{"formula": "LaSc2Zr", "sg": "R3m, rhombohedral", "xc": "r2SCAN", "field gradient Vzz (La) [×10²¹ V/m²]": -14.5, "field gradient's asymmetry (La)": 0.00, "quadrupole coupling size (La) [MHz]": 72.5, "highest NQR line (La) [MHz]": 15.5, "field gradient Vzz (Zr) [×10²¹ V/m²]": 10.6, "field gradient's asymmetry (Zr)": 0.00}
{"formula": "CsHg2", "sg": "Imma, orthorhombic", "xc": "r2SCAN", "field gradient Vzz (Hg) [×10²¹ V/m²]": 9.32, "field gradient's asymmetry (Hg)": 0.85}
{"formula": "RbAu4In2", "sg": "I4/mcm, tetragonal", "xc": "r2SCAN", "field gradient Vzz (Au) [×10²¹ V/m²]": -20.0, "field gradient's asymmetry (Au)": 0.95}
{"formula": "TiIr4Zn2Ge", "sg": "P4/mmm, tetragonal", "xc": "r2SCAN", "field gradient Vzz (Ir) [×10²¹ V/m²]": 2.49, "field gradient's asymmetry (Ir)": 0.16, "quadrupole coupling size (Ir) [MHz]": 49.0, "highest NQR line (Ir) [MHz]": 24.6}
{"formula": "AuRu(PO4)2", "sg": "P-1", "xc": "r2SCAN", "field gradient Vzz (Au) [×10²¹ V/m²]": -19.9, "field gradient's asymmetry (Au)": 0.55, "quadrupole coupling size (Au) [MHz]": 263, "highest NQR line (Au) [MHz]": 138}
{"formula": "BaLaAuSe2S", "sg": "Cmcm, orthorhombic", "xc": "r2SCAN+rVV10", "field gradient Vzz (Au) [×10²¹ V/m²]": -7.49, "field gradient's asymmetry (Au)": 0.59, "quadrupole coupling size (Au) [MHz]": 99.1, "highest NQR line (Au) [MHz]": 52.3}
{"formula": "TiIrGe", "sg": "Pnma, orthorhombic", "xc": "r2SCAN", "field gradient Vzz (Ir) [×10²¹ V/m²]": -6.08, "field gradient's asymmetry (Ir)": 0.61}
{"formula": "AuGeP", "sg": "C2", "xc": "r2SCAN", "field gradient Vzz (Au) [×10²¹ V/m²]": 49.7, "field gradient's asymmetry (Au)": 0.10, "quadrupole coupling size (Au) [MHz]": 657, "highest NQR line (Au) [MHz]": 329}
{"formula": "AuGaTe2", "sg": "Pna2_1, orthorhombic", "xc": "r2SCAN+rVV10", "field gradient Vzz (Au) [×10²¹ V/m²]": -7.13, "field gradient's asymmetry (Au)": 0.63, "quadrupole coupling size (Au) [MHz]": 94.2, "highest NQR line (Au) [MHz]": 50.1}
{"formula": "La10GaSi5", "sg": "C2, monoclinic", "xc": "r2SCAN", "field gradient Vzz (Ga) [×10²¹ V/m²]": 4.17, "field gradient's asymmetry (Ga)": 0.54, "quadrupole coupling size (Ga) [MHz]": 17.2, "highest NQR line (Ga) [MHz]": 9.02}
{"formula": "UIrPt4", "sg": "F-43m, cubic", "xc": "r2SCAN", "field gradient Vzz (Ir) [×10²¹ V/m²]": 0.00, "field gradient Vzz (Pt) [×10²¹ V/m²]": -17.0, "field gradient's asymmetry (Pt)": 0.00}
{"formula": "Mg3PtAu2Ga3", "sg": "P-62m, hexagonal", "xc": "r2SCAN", "field gradient Vzz (Pt) [×10²¹ V/m²]": 17.1, "field gradient's asymmetry (Pt)": 0.00}
{"formula": "La2IrSn", "sg": "Cmcm, orthorhombic", "xc": "r2SCAN", "field gradient Vzz (Ir) [×10²¹ V/m²]": -56.1, "field gradient's asymmetry (Ir)": 0.07}
{"formula": "ordered Hf0.5Ti0.5CoIrZn", "sg": "P-4m2, tetragonal", "xc": "r2SCAN", "field gradient Vzz (Ir) [×10²¹ V/m²]": -1.23, "field gradient's asymmetry (Ir)": 0.47, "quadrupole coupling size (Ir) [MHz]": 24.3, "highest NQR line (Ir) [MHz]": 12.6}
{"formula": "Zr3NiPdAuAl3", "sg": "P-6, hexagonal", "xc": "r2SCAN", "field gradient Vzz (Au) [×10²¹ V/m²]": -9.62, "field gradient's asymmetry (Au)": 0.00, "quadrupole coupling size (Au) [MHz]": 127, "highest NQR line (Au) [MHz]": 63.6}
{"formula": "Sc3Ir2Ga4", "sg": "C2/m, monoclinic", "xc": "r2SCAN", "field gradient Vzz (Ir) [×10²¹ V/m²]": 28.1, "field gradient's asymmetry (Ir)": 0.26, "quadrupole coupling size (Ir) [MHz]": 554, "highest NQR line (Ir) [MHz]": 280}